DFT results

Q: What does r²SCAN on r²SCAN+rVV10 geometries give for a vacuum-separated HfO2 (001) slab containing 6 cation layers and constructed from the monoclinic structure (space group P21/c) (2×1 cell, bare, doped with 2 N for O and 1 O vacancy per 53 Å² cell, dopants in the middle layers) (remark: not checked against measurements)?
A: The N dopant formation energy with NH3 as the source and H2O as the sink is 3.365 eV per N and the absolute change in vacuum-level offset upon doping is 0.15 eV.

Task: estimate the r²SCAN+rVV10 result for a slab model of the orthorhombic Pca21 ZrO2 (100) surface (free-standing, 6 cation layers) (polar axis c, 1×2 cell, bare, doped with 2 N for O and 1 O vacancy per 51 Å² cell, dopants in the second cation layer) (remark: not checked against measurements; the doped film is only metastable).
Answer: N dopant formation energy with NH3 as the source and H2O as the sink 3.120 eV per N and change in E_vac(dopant side) − E_vac(far side) due to doping 0.18 eV

Q: What does r²SCAN+rVV10 give for a free-standing Hf0.5Zr0.5O2 slab (parent phase: tetragonal P42/nmc, orientation: (101), cation layers: 6) (indexed on a 3.6 × 3.6 × 5.2 Å cell, Hf and Zr in alternate planes, bare, doped with 2 N for O and 1 O vacancy per 45 Å² cell, dopants in the second cation layer) (remark: not checked against measurements; the doped film is only metastable)?
A: The N dopant formation energy with NH3 as the source and H2O as the sink is 2.413 eV per N and the change in E_vac(dopant side) − E_vac(far side) due to doping is -1.02 eV.